According to r²SCAN+rVV10, the reaction Ta-O + H2S → Ta-SH + H-O of one molecule with one Ta-O bond in Ta₂O₅ with an amorphous structure (at one 1.94 Å bond picked for a low product, with the attacked Ta bonded to 6 O, and the leaving O to 2 Ta at an angle of 133° to the bond) (remark: a learned potential made the glass; other bonds change too) has a ZPE correction to the energy of the unreacted molecule next to the bond (relative to the free gas and bare glass) of 0.09 eV.

According to DFT (LDA), La-doped tetragonal (P42/nmc) Hf₀.₅Zr₀.₅O₂ with La on 12.5% of cation sites and compensating vacancies on 3.12% of O sites (clamped to the polar phase's (111) plane at 0% biaxial strain, in its own lowest orientation, one quasi-random Hf14Zr14La4O62 cell) (remark: the same calculation in r2SCAN+rVV10 missed its lab check; the tetragonal cell is distorted, and is tetragonal only on average) has a relative energy (polar Pca2_1 film = 0) of -43.7 meV per formula unit.

At the LAK on r²SCAN geometries level, a Ga atom (bonded to 5 O; 3.42 Å from the defect) at an O vacancy holding one H (charge -1; as H on metal; the missing O was bonded to 3 Ga; nearest metals Ga at 1.7 Å, Ga at 1.8 Å, Ga at 2.2 Å, In at 3.2 Å and Ga at 3.4 Å) in amorphous indium gallium oxide with an atomic In:Ga ratio of 1:5 (remark: such values missed their lab check; a learned potential made the glass; metals trap two of the electrons, and in HSE06 such forms are almost never as stable as charge +1) shows a gallium-71 quadrupolar coupling C_Q of -18.6 MHz.

According to PBE0-D3(BJ) on r²SCAN+rVV10 geometries, the reaction Si-H + CH3OH → Si-OCH3 + H2 of one molecule with one Si-H bond in hydrogenated amorphous silicon, with 10% H (modelled as H12Si108) (at one 1.5 Å bond picked as typical, with the attacked Si bonded to H at 1.50, Si at 2.33, Si at 2.35 and Si at 2.48 Å, and the leaving H to 1 Si) (remark: a learned potential made the glass; the highest of 2 saddles) has a calculated E_LUMO − E_HOMO at Γ for the TS cell of 1.81 eV.

According to r²SCAN+rVV10//rev-vdW-DF2, hydrogen abstraction from CH₃OH* by acac*, yielding CH₃O* and Hacac*, on Rh(100) (Hacac: acetylacetone (enol), acac: acetylacetonate) (remark: the same calculation in rev-vdW-DF2 missed its lab check; close to its periodic image, so may depend on the cell's size; a lower minimum lies just before the saddle) has a barrier height from the separately adsorbed reactants of 0.01 eV.

At the PBEsol on HSE06 geometries level, a barium–tantalum defect pair (Ba_{Hf}–Ta_{Hf}) in monoclinic hafnium oxide (charge 0, spin 1/2, about C1 symmetry, nucleus: Ba with 8 O at 2.41 to 3.28 Å, part of the defect, 4.42 Å from the atom with the most spin) (remark: this charge is never the stable one; the isotropic part lacks core polarization) shows an isotropic ¹³⁷Ba hyperfine coupling a of 77.9 MHz and an anisotropic ¹³⁷Ba hyperfine parameter b (A∥ = a + 2b) of 33.5 MHz.

According to r²SCAN with a full core hole, an O atom (neighbours Zn at 2.13 Å (which has 4 O), In at 2.16 Å (5 O), In at 2.16 Å (4 O), In at 2.28 Å (5 O); 2.83 Å from the defect) at an O vacancy (charge +2; the missing O was bonded to 3 In; nearest metals In at 2.2 Å, In at 2.3 Å, In at 2.4 Å, Zn at 2.8 Å and Ga at 3.4 Å) in amorphous InGaZnO4 (cooled at 3 K/ps) (remark: such values missed their lab check; a learned potential made the glass; includes a lasting rearrangement of the glass) has an E_onset(with defect) − E_onset(without defect) for the same atom's O K-edge absorption of -0.18 eV and a shift in the center of gravity of the O K-edge absorption relative to the same atom without the defect of -0.18 eV.

According to transition-state theory on r²SCAN+rVV10, an Mo self-adatom at a close-packed step on Mo(110), Cu impurities filling alternate edge positions (remark: this method missed its lab check on barriers; the adatom is metastable, as it's lower once it enters or rearranges the surface; the slab's magnetism may be an artefact; the added element's arrangement is assumed; the prefactor is assumed, and may be tenfold off) has a rate constant k(25 °C) per path for descent of the step by the exchange mechanism of 230000 s⁻¹, a rate constant k(100 °C) per path for descent of the step by the exchange mechanism of 5.7e+06 s⁻¹, a rate constant k(250 °C) per path for descent of the step by the exchange mechanism of 2.2e+08 s⁻¹ and a rate constant k(400 °C) per path for descent of the step by the exchange mechanism of 1.7e+09 s⁻¹.

According to HSE06 ΔSCF on r²SCAN+rVV10 geometries, a C atom (in C5HF6O2; bonded to O and 2 C; one of 2 alike) of reacted hexafluoroacetylacetone (enol) (split into C5HF6O2 (on Y) and H (on O)) on hydroxylated (111) surface of bixbyite-type Y₂O₃ with a bridging OH coverage of 3.1 nm⁻² (coverage 0.52 per nm²) (remark: not checked against measurements; other products may be lower; less sure, as electrons probably drifted into a level that the hole pulls down) has a core-level C 1s binding-energy shift (relative to C bonded to O and 2 C in gaseous Hhfac, a mean over 2 such atoms) of -2.45 eV.

According to BEEF-vdW on rev-vdW-DF2 geometries, an ordered monolayer of the phosphonic acid C6H7O3P (R-PO(OH)2 → RPO3H* + ½ H2, R = phenyl) on (110) face of bare copper (3.72 molecules per nm², 1 per cell) (remark: this kind of calculation missed its lab check; such changes were mostly too negative; a thicker slab binds a little more weakly) has a work-function modification Δϕ due to the coating of -0.91 eV.

At the ωB97X-D3(BJ) level, the gas-phase ligand exchange Pt(CH3)3Cp + SiH3N(CH3)2 → Pt(N(CH3)2)(CH3)2Cp + SiH3CH3 shows a Pt-N bond length in the first product (bond formed by the reaction) of 2.03 Å, a Pt-N Mayer BO (bond formed, product 1) of 0.78, a Hirshfeld atomic charge of platinum in product 1 of 0.54 e, a Si-C bond length in the second product (bond formed by the reaction) of 1.87 Å, a Mayer bond order (MBO) of the newly formed Si–C bond in the second product of 1.10 and a Hirshfeld charge of the silicon atom in the second product of 0.31 e.

At the DFT-r2SCAN level, the (112̄0) face of hexagonal zirconium diboride (P6/mmm) (AlB2-type structure, 15.8 Å slab, relaxed in the 1×1 cell, cut between atomic planes 1.58 Å apart, with Zr and B outermost on both sides) shows an E_vac − EF of 4.01 eV. Measurements on ZrB2 (P6/mmm) find a work function of 3.67 eV (extrapolated to 0 K; increases linearly with temperature, thermionic emission).